DFT results

cadmium ejected from its lattice site in GaSb under an applied strain of −2.5%; PBEsol; Frenkel-pair formation energy E_FP: 2.36 eV
mercury ejected from its lattice site in GaP under an applied strain of −2%; PBEsol; Frenkel-pair formation energy E_FP: 4.85 eV; Ω_rel (pair): -7.00 Å3
aluminum ejected from its lattice site in GaP under an applied strain of +1.9%; PBEsol; Frenkel-pair formation energy E_FP: 4.95 eV; Ω_rel (pair): 0.644 Å3